Computed values

- wurtzite GaN co-doped with Be (16.7% of cation sites) and Ge (16.7% of cation sites), unstressed, disorder represented by a single Ga32Be8Ge8N48 quasirandom cell: r2SCAN+rVV10 (remark: not checked against measurements) lattice constant a 3.113 Å, lattice constant c 5.069 Å
- RP Sr5Zr4O13, SG Cmc21, stress = 0, ideal RP axes a ≤ b: LDA (remark: this method missed its lab check) lattice constant a 4.064 Å, lattice constant b 4.064 Å, lattice constant c 36.774 Å, volume per formula unit 303.63 Å³
- polar orthorhombic (Pca21) Hf0.5Zr0.5O2 with Sc on 6.25% of the cation sites and Cl on 3.12% of the anion sites, unstressed, disorder represented by a single Hf15Zr15Sc2O62Cl2 quasirandom cell: HSE06 (remark: not checked against measurements) lattice constant a 5.285 Å, lattice constant b 5.073 Å, lattice constant c 5.100 Å
- rs-AlN with 25 cation% Mg and 12.5 cation% V, unstressed, disorder represented by a single Al30Mg12V6N48 quasirandom cell: LDA (remark: not checked against measurements) lattice constant a 4.089 Å
- (Sr, Hf) co-doped layered hexagonal AlN with 8.33% Sr and 8.33% Hf on the cation sites, layers held flat, unstressed, disorder represented by a single Al40Sr4Hf4N48 quasirandom cell: LDA (remark: not checked against measurements) lattice constant a 3.390 Å, lattice constant c 4.284 Å
- layered hexagonal (held flat) GaN with Zn on 37.5% of the cation sites and Mo on 12.5% of the cation sites, stress-free, one quasi-random Ga24Zn18Mo6N48 cell: r2SCAN (remark: not checked against measurements; an electronic state is unsure) lattice constant a 3.342 Å, lattice constant c 4.783 Å
- wurtzite GaN co-doped with Ca (16.7% of cation sites) and Zr (16.7% of cation sites), (0001) film, in-plane biaxial strain 0%, a single quasi-random Ga32Ca8Zr8N48 configuration: r2SCAN+rVV10 (remark: not checked against measurements) lattice constant a 3.356 Å, lattice constant c 5.291 Å
- rock salt Al0.75Sc0.25N with Zn on 8.33% of the cation sites and Hf on 8.33% of the cation sites, stress-free, one quasi-random Al28Sc12Hf4Zn4N48 cell: r2SCAN+rVV10 (remark: not checked against measurements) lattice constant a 4.244 Å